Q: What does r²SCAN give for CuHoS2 (space group Pnma) (remark: 4f levels left out)?
A: The energy above the convex hull is 0.0 meV/atom and the mass per unit volume is 5.96 g/cm^3.

Q: What does HSE give for C26H20N2O4S4 (space group P-1)?
A: The calculated smallest direct band-gap energy Eg,dir is 1.72 eV and the calculated electronic band gap Eg with SOC included is 1.72 eV.

Task: estimate the r²SCAN result for Al3NiTi2 (space group P63/mmc).
Answer: abs(CQ) for Ni 4.30 MHz, highest zero-field quadrupole resonance frequency of the Ni nuclei 2.15 MHz, aluminum electric field gradient (Vzz) -0.94 ×10²¹ V/m², electric field gradient asymmetry η at the aluminum nucleus 0.44, abs(CQ) for Al 3.35 MHz and highest zero-field quadrupole resonance frequency of the Al nuclei 0.970 MHz

Q: What does r2SCAN+rVV10 give for C9H11NO5 (space group P21)?
A: The elastic stiffness constant C44 is 6.3 GPa, the elastic stiffness constant C55 is 10.3 GPa, the elastic stiffness constant C66 is 10.3 GPa, the elastic stiffness constant C15 is -1.9 GPa, the elastic stiffness constant C25 is -5.5 GPa and the elastic stiffness constant C35 is 0.2 GPa.

Task: estimate the r²SCAN result for Ga8Cu3La3 (space group Immm).
Answer: ε2^inter(0.5 eV) 53, ε2^inter(0.75 eV) 43, ε2^inter(1 eV) 46, ε2^inter(1.25 eV) 40, ε2^inter(1.5 eV) 37 and ε2^inter(2 eV) 29

Task: estimate the r2SCAN+rVV10 result for Ac2LaNa3Te6 (space group C2/m).
Answer: average Bader volume of Na 10.5 Å^3, average Bader volume of La 23.9 Å^3, average Bader volume of Ac 27.2 Å^3 and average Bader volume of Te 52.9 Å^3

Q: What does r2SCAN+rVV10 give for MgKSb (space group P4/nmm)?
A: The average Bader volume of K is 24.2 Å^3, the average Bader volume of Mg is 7.8 Å^3 and the average Bader volume of Sb is 62.2 Å^3.

Q: What does r²SCAN give for Ag2SmGe2 (space group I4/mmm)?
A: The reflectance at 450 nm is 46 %, the reflectance at 550 nm is 46 %, the reflectance at 633 nm is 48 % and the reflectance at 650 nm is 49 %.